First-principles data

1. Cu2SiTe3 (space group Imm2, #44), (100) facet, film thickness 6.3 Å: DFT-r2SCAN density of states within about 0.2 eV of the Fermi level 0.826 states/eV per atom
2. Sr2CoTcO6 (space group I4/m, #87), (100) facet, film thickness 8.2 Å: N12 (remark: not the ground state) density of states within about 0.2 eV of the Fermi level 0.419 states/eV per atom, spin polarisation near the Fermi level -95.66 %, largest spin moment on one atom 2.394 μB
3. Hf2ZnN (space group R-3m), (11-20) surface, 4.8 Å film: DFT (LDA) density of states within about 0.2 eV of the Fermi level 0.541 states/eV per atom
4. ErSF (space group P4/nmm): DFT-HSE06 (remark: not the ground state) density of states within about 0.2 eV of the Fermi level 1.068 states/eV per atom, spin polarisation near the Fermi level -96.65 %, largest spin moment on one atom 2.856 μB
5. RuPt (space group P4/mmm, #123), (110) facet, film thickness 5.7 Å: vdW-DF3-opt1 density of states within about 0.2 eV of the Fermi level 1.395 states/eV per atom
6. TaW2Mo2 (space group R-3m, #166), (0001) facet, film thickness 4.6 Å: DFT-PBEsol density of states within about 0.2 eV of the Fermi level 1.151 states/eV per atom
7. InGa3AsSb3 (space group R3m, #160): DFT (LDA) density of states within about 0.2 eV of the Fermi level 0.058 states/eV per atom
8. YTaAl (space group P4/nmm), (100) surface, 8.1 Å film: optB86b-vdW density of states within about 0.2 eV of the Fermi level 1.097 states/eV per atom